Calculated properties

SrPt3Bi3 (space group P63/m) by r²SCAN+rVV10 -> Fermi-level DOS projected onto Sr 4d orbitals (per eV per Sr atom) 0.42, Fermi-level DOS projected onto Pt 5d orbitals (per eV per Pt atom) 0.43, Fermi-level DOS projected onto Bi 6s orbitals (per eV per Bi atom) 0.054, Fermi-level DOS projected onto Bi 6p orbitals (per eV per Bi atom) 0.86
CuIn3Se5 (space group P1) by r²SCAN+rVV10 -> elastic stiffness C24 7.6 GPa, elastic stiffness C25 -0.7 GPa, elastic stiffness C26 -1.0 GPa, elastic stiffness C34 -6.3 GPa, elastic stiffness C35 0.5 GPa, elastic stiffness C36 0.1 GPa
Mg2Cd2TeSe3 (space group C2) by HSE06 -> calculated min. direct gap 2.38 eV, calculated electronic band gap Eg with SOC included 2.21 eV, calculated Eg^dir (with SOC) 2.21 eV
Pr3Au3Sb4 (space group I-43d) by r²SCAN+rVV10 (remark: 4f levels left out) -> E_hull 0.0 meV atom⁻¹, ρ_calc 9.74 g cm⁻³, formation energy per atom including spin-orbit coupling -1.012 eV per atom
Rh4Pt2Sn2B (space group I4/mmm) by r2SCAN -> average QTAIM atomic volume of Rh 15.4 Å^3, average QTAIM atomic volume of Pt 17.8 Å^3, average QTAIM atomic volume of Sn 14.9 Å^3, average QTAIM atomic volume of B 5.2 Å^3
Ta2BAs (space group P63/mmc) by r2SCAN -> EFG tensor eigenvalue Vzz for Ta -2.75 ×10²¹ V/m², (Vxx − Vyy)/Vzz at the Ta site 0.00, magnitude of e²qQ/h at the Ta site 211 MHz, frequency of the uppermost Ta NQR line 45.1 MHz, EFG tensor eigenvalue Vzz for B 0.13 ×10²¹ V/m², (Vxx − Vyy)/Vzz at the B site 0.00
Mg2Ir4In2B (space group I4/mmm) by r2SCAN -> nearest-neighbour bond length d(Ir–B) 2.04 Å, nearest-neighbour bond length d(Mg–B) 2.29 Å, nearest-neighbour bond length d(Ir–In) 2.87 Å
OsHBrCl6 (space group P1) by r²SCAN+rVV10 -> cell volume per atom 26 Å³ per atom